Formula	Symmetry	Case	Theory	Hole mass (harmonic mean over directions) [m_e]
SrCa2MoN4	Pmn21	at 8 GPa	PBEsol	1.717